Computed values

Compound & Space group & System & Theory & Remark & Result \\
\hline
Ge1 In2 Te6 & C2/c, No. 15 & - & r²SCAN & - & S-wave velocity of the polycrystalline material 1.156 km/s; θ_D from elastic constants 111.2 K \\
AgF & P63/mmc & (10-10) surface, 7.9 Å film & DFT-LDA & - & vacuum work function 5.78 eV \\
Fe5CoNi4 & P4/m & - & HSE & doubtful: it includes the strain energy of another functional's geometry & heat of formation -0.19 eV atom⁻¹ \\
Al1 Pd3 & P4/mbm, No. 127 & - & DFT-LDA & - & near-Fermi-level density of states (DOS, window half-width ≈ 0.4 eV) 0.622 states/eV per atom \\
Y3PSb2 & I4/mmm & - & PET-OMAD-S (machine-learned potential) & - & heat of formation -1.31 eV atom⁻¹ \\
Ag1 Au1 Zr2 & P4/mmm, No. 123 & neutral carbon at an interstitial site, 32-atom cell, μ_i = μ_i(pure element) & GGA-PBEsol & - & defect formation energy -0.24 eV \\
Fr3 I1 O1(101̄0) surface & P6₃/mmc, No. 194 & 21.1 Å thick & r²SCAN & - & calculated min. direct gap 1.768 eV \\
Au2 Br1 I1 & P4₂cm, No. 101 & two-dimensional crystal, 4L & PET-OMat-S+D3(BJ) (machine-learned potential) & - & cleavage energy 0.34 J/m2 \\
Al3 Cu1 Rh4 & Pmmm, No. 47 & - & HSE & - & near-Fermi-level density of states (DOS, window half-width ≈ 0.4 eV) 0.285 states/eV per atom \\
TiMnRhGe & F-43m & (110) surface, 6.3 Å film & BEEF-vdW & - & largest on-site spin moment 2.924 Bohr magnetons \\
K5LiSb2 & R-3m & (10-10) surface, 5.1 Å film & GGA-PBEsol & - & VBM depth below vacuum 1.94 eV \\
Nb1 Rh1(101) surface & P4/mmm, No. 123 & 4.6 Å thick & WC & doubtful: it includes the strain energy of another functional's geometry & specific surface energy 2.30 J/m2 \\
La2 Sc1(101̄0) surface & R32, No. 155 & 7.1 Å thick & r²SCAN+SOC & - & near-Fermi-level density of states (DOS, window half-width ≈ 0.2 eV) 1.622 states/eV per atom \\
As1 Ba1 Na3 Sb2 Sr2 & Amm2, No. 38 & - & WC & - & effective mass of electrons 0.13 m0 \\
Co3Pt2Cu7 & P2/m & - & GGA-PBEsol & - & magnetic moment per atom 0.45 μB per atom \\
Cu1 S3 Sr1 Y1(010) surface & P2₁/m, No. 11 & 5.8 Å thick & r²SCAN & - & mean nearest-neighbour (NN) spacing 2.467 Å; slab thickness between the outermost nuclei 5.190 Å; shortest interatomic distance 2.220 Å \\